* Si-wadeite (K₂O₉Si₄): HSE06 hybrid DFT theoretical smallest valence-to-conduction band separation at the same k-point 7.06 eV
* In₇Te₁₀ (space group R32, rhombohedral): Boltzmann equation in r2SCAN relative coherence contribution to the lattice thermal conductivity at 300 K (BTE, r2SCAN) 11.71 %, maximum-to-minimum directional phonon thermal conductivity ratio at 300 K from the r²SCAN functional 1.54, lowest directional κ_L at 300 K (r2SCAN) 0.57 W/m-K, mode-averaged phonon linewidth normalized by frequency at 300 K with the r2SCAN meta-GGA 1.9 %, lattice thermal conductivity (κ_xx + κ_yy + κ_zz)/3 at 300 K (r2SCAN, BTE) 0.67 W/m-K
* L21 InPt₂Sc: r2SCAN meta-GGA density ρ 13.02 g/cm³, energy above the lowest-energy combination of other phases 12 meV atom⁻¹, atomisation energy per atom 5.44 eV atom⁻¹, DOS(E_F) 0.43 per eV per atom
* AlN₂Ti₃ MAX phase: r2SCAN meta-GGA cell volume per atom 11.8 A^3/atom
* B₆Mg (space group Pm-3m, cubic): r2SCAN meta-GGA enthalpy of formation -0.04 eV atom⁻¹
* BaCuS₃Sc (space group Cmcm, orthorhombic): r2SCAN meta-GGA electronic contribution to the dielectric constant 6.87, lowest optical phonon frequency at Γ 65 cm-1, maximum zone-center phonon frequency with LO-TO splitting 348 cm-1, average polar-mode frequency ⟨ω⟩ 151 cm-1
* β-P₄Ru (space group P-1, triclinic): BSE on r2SCAN P K-edge linear dichroism 0.48 Mb, E_CBM − E_peak for the first P K-edge XANES peak (BSE) -0.6 eV
* LaCu2In2 (space group P4/nmm), (112) surface: r2SCAN+rVV10 vacuum work function 3.95 eV
* layered perovskite O₄Sr₂V: r2SCAN meta-GGA minimum plasma frequency over polarization directions 0.38 eV, second-largest principal plasma energy ħω_p as a fraction of the largest 1, solar absorptance α_s (flat surface) 77 %, daylight transmittance at a film thickness of 10 nm 88 %, −ε′/ε″ (633 nm) 0.00, reflectance (633 nm) 13 %
* Fe₁₃Re₃ (space group Amm2, orthorhombic), (010) surface: r2SCAN meta-GGA surface energy 2.74 J/m²
* Cd₂MgTe₃ (space group Imm2, orthorhombic), temperature: 300, grain: 20, mass of: Mg, mass: 112.4: Boltzmann equation in the hybrid HSE06, with Mg's mass set to 112.4 average lattice thermal conductivity at 300 K for a grain size of 20 nm (BTE, HSE06, atomic mass of one element changed) 1.49 W/m-K
* Ba₃O₄Zn (space group R-3c, rhombohedral), temperature: 300: Boltzmann equation in the hybrid HSE06 mean phonon thermal conductivity at 300 K from Boltzmann transport with the HSE06 hybrid functional 1.57 W/m-K, lattice contribution to the thermal conductivity at 300 K, minimized over direction (Boltzmann equation, HSE06 hybrid functional) 1.55 W/m-K, κ_ph anisotropy ratio (max/min, 300 K, HSE06-BTE) 1.03, phonon ⟨Γ/ω⟩ at 300 K (HSE06, BTE) 5.90 %, proportion of lattice thermal conductivity due to interband phonon tunnelling at 300 K (Boltzmann transport, HSE06) 29.00 %